Simulation summary

When the electron-attachment-induced fragmentation of vapor-phase LaCl<sub>2</sub>Br into LaCl<sub>2</sub>⁻ and neutral Br is calculated with ωB97M-V//ωB97X-D3(BJ) (remark: not checked against measurements), the minimum energy thermochemically required for the reaction at 0 K is 3.40 eV.
When Al(CH3CH(CH2)CH3)2I adsorbed on Al-terminated Al3Ti(110) is calculated with rev-vdW-DF2 (remark: some starts fell apart, so it may be short-lived), the nearest-neighbor distance from adsorbate Al to surface Al is 2.65 Å, the minimum adsorbate–surface Al–Ti distance is 2.82 Å, the minimum adsorbate–surface C–Al distance is 2.27 Å, the minimum adsorbate–surface I–Al distance is 2.77 Å, the maximum Al–C bond distance in the adsorbate is 2.23 Å and the longest intra-adsorbate C-C bond length is 1.54 Å.